DFT results

| formula | space group | method | remark | result | experimental value |
|---|---|---|---|---|---|
| CuInZrS3 | Cmcm | r2SCAN | - | K0 42 GPa | - |
| trirutile iron tellurate | - | HSE06 | - | calculated minimum direct band gap 3.37 eV | - |
| hexagonal InNbN2 | P6_3/mmc | r2SCAN | - | net magnetic moment μ 0.0 μB/atom | - |
| Ni5Pt3O12 | P1 | r2SCAN | the magnetic order is undecided | highest magnetic moment on any atom 1.60 μB; magnetic polarization J 0.24 T; absolute spin polarisation at the Fermi level 100 %; energetic preference for ferromagnetism over the lowest-lying alternative ordering -3 meV per magnetic atom | - |
| orthorhombic Li2GeSe3 | Cmc2_1 | r2SCAN+rVV10 | - | formation energy -0.9 eV per atom | - |
| orthorhombic Ba3SnGe3Se | Pnma | r2SCAN | - | net magnetic moment μ 0.0 μB/atom | - |
| (001) tetragonal Cu2CdGe4S10 surface | I-42d | r2SCAN | - | surface energy 0.6 J/m2 | - |
| Na2InGaGe4N8 | Pc | HSE06 | - | calculated band gap in the presence of spin-orbit coupling 2.95 eV | - |
| monoclinic Ag2Al2SeS3 | C2 | HSE06 | - | net magnetic moment μ 0.0 μB/atom | - |
| (0001) rhombohedral CaThB4C2 surface | R-3m | r2SCAN | - | surface energy 1.3 J/m2 | - |
| (110) tetragonal LaZnSbO surface | P4/nmm | r2SCAN | on (110), next to La and O | adsorption energy ΔE_ads of H2 dissociated into neighboring fragments, calculated with r2SCAN 0.74 eV | - |
| hexagonal aluminum diboride | P6/mmm | r2SCAN | - | K0 194 GPa | bulk modulus 170 GPa |
| (001) monoclinic Zr3NbP8 surface | Pm | r2SCAN | - | surface energy 1.2 J/m2 | - |
| Ni2Sb | P4/nmm | r2SCAN | - | theoretical density 9.26 g cm⁻³; cohesive energy of the solid 4.07 eV per atom; electronic DOS g(EF) 0.688 per eV per atom | - |
| orthorhombic GeMoO4 | P2_12_12 | r2SCAN+U | - | shear modulus of elasticity 117 GPa; E-modulus 303 GPa | - |
| tetragonal Hg2CdZnSe4 | I-42m | HSE06 | - | volume per atom 28 A^3/atom | - |
| trigonal Hf4TlC2Bi3 | P-3m1 | r2SCAN | the magnetic order is undecided | net magnetic moment μ 0.1 μB/atom | - |
| chalcopyrite-ordered Ga2SbAs | - | the study of doping limits (r2SCAN+rVV10, against HSE06's band edges) | - | upper limit of the Fermi level under n-type doping, measured down from the CBM -0.18 eV; Fermi-level limit for hole doping, measured upward from the top of the valence band -0.86 eV | - |
| trigonal Li2PbS2 | P-3m1 | r2SCAN | - | formation energy -1.1 eV per atom | - |
| monoclinic Li4Cr2Si3O10 | C2/c | r2SCAN+U | - | formation energy -2.6 eV per atom | - |
| rhombohedral Y4Te3S3 | R3m | HSE06+D3 | - | calculated minimum direct band gap 1.51 eV; calculated band gap in the presence of spin-orbit coupling 0.65 eV; theoretical density 5.08 g cm⁻³; decomposition energy ΔEd (compound minus competing phases) 176 meV/atom | - |
| monoclinic Co10Ni2BP11 | Pm | PBEsol | - | K0 219 GPa | - |
| MgPt5Si | P4/mmm | r2SCAN | - | K0 212 GPa | - |
| Mg2HgCdS4 | I-42m | r2SCAN | - | shear modulus of elasticity 18 GPa; E-modulus 49 GPa | - |